Calculated properties

crystal & space group & system & functional & remark & result \\
\hline
(110)-oriented CuPdZrMg surface & F$\bar{4}$3m & 9.1 Å thick & HSE06 & - & DOS within ~0.2 eV of E$_F$ 0.603 states/eV per atom \\
Mg$_3$CaSr$_2$ & P4/mmm & - & PBEsol & - & DOS within ~0.2 eV of E$_F$ 0.869 states/eV per atom \\
MnFe2Co3 & Cmmm & (010) surface, 4.0 Å film & PBEsol+SOC & - & vacuum work function 5.0 eV \\
TaZr$_4$Hf$_3$N$_8$ & R$\bar{3}$m & Ti$_\text{Zr}$ defect (site 1 of 2), 1/8 substitution & PBEsol & - & DOS within ~0.4 eV of E$_F$ 0.337 states/eV per atom \\
AsP$_3$ & - & Te$_\text{As}$ defect in a sheet, 1/12 substitution & PBEsol & doubtful & ionization energy 4.8 eV \\
Au$_3$PtSc$_4$ & Pmmm & neutral Au$_\text{Sc}$ defect (next to 8 Au), 32-atom supercell, referenced to the pure elements & r2SCAN & - & E$_{form}$ 0.5 eV \\
CdI2-type SiS2 & P-3m1 & Mo substituting for Si, 1 in 9 & DD-RSH-CAM & - & calculated gap between the highest occupied and lowest unoccupied levels 1.464 eV; total magnetization of the cell 2 μB; largest single-site spin moment (m$_{max}$) 1.476 μB \\
Al$_8$Cu$_4$Zr & C2/m & Cd$_\text{Al}$ defect (12-fold site), 1/16 substitution & PBEsol & - & substitution energy E$_{sub}$ 0.5 eV \\
(110)-oriented Zn$_2$PdY$_3$ surface & P4/mmm & 5.0 Å thick & r2SCAN & - & DOS within ~0.2 eV of E$_F$ 1.106 states/eV per atom \\
(100)-oriented TlKS surface & P2$_1$/m & 16.7 Å thick & r²SCAN+SOC & - & electron affinity (EA) 1.7 eV \\
laitakarite (Bi$_4$Se$_3$) & R$\bar{3}$m & Lu$_\text{Bi}$ defect (3-fold site), 1/16 substitution & r²SCAN+D3(BJ) & - & length of lattice vector a 4.280 Å; lattice parameter c 39.87 Å; average of the 3 shortest interatomic distances from the doping site 2.869 Å; ΔV$_{atom}$/V$_{atom}$ -1.556 % \\
Ti8Al7Ge & Immm & close pair & HSE06 & - & DOS within ~0.4 eV of E$_F$ 0.533 states/eV per atom \\